Simulation summary

| Compound | Space group | Case | Theory | Remark | Result |
|---|---|---|---|---|---|
| InGaSTe | P-3m1 | -0.5% biaxial strain in the (0001) plane | PET-MAD-S 1.6+D3(BJ) (machine-learned potential) | - | energy relative to the unstrained cell 0.345 meV/atom; mean in-plane stress, positive in tension -0.400 GPa |
| Ba2Ag5LaSe5S | Cm | -0.5% biaxial strain in the (010) plane | PET-OMat-S (machine-learned potential) | - | volume 27 Å³ per atom |
| Ir2MgSc3 | P4/mmm | - | DFT (PBEsol) | - | resistivity times mean free path, ρλ (in the basal plane) 19.93 10⁻¹⁶ Ω m²; resistivity times mean free path, ρλ (along c) 12.74 10⁻¹⁶ Ω m²; Poisson's ratio (Hill average) 0.247; longitudinal speed of sound in a polycrystal 4.376 km/s; transverse speed of sound in a polycrystal 2.536 km/s; elastic Debye temperature 314.3 K |
| Al2Se3Te2Zn2 | P-3m1 | - | HSE06+D3 | - | calculated band gap 1.4 eV |
| InNi3Si2 | P6/mmm | - | hybrid DFT (HSE06) | - | calculated band gap 0.0 eV |
| CsIBr6 | R-3m | - | LDA (VWN) | - | hole mass (harmonic mean over directions) 1.523 m_e |
| tricopper silicide | Pm-3m | - | DFT (PBEsol) | - | volume 12 Å³ per atom |
| MnNiO2 | Cmmm | - | RPA@r²SCAN | doubtful: it includes the strain energy of another functional's geometry | energy of formation -1.5 eV per atom |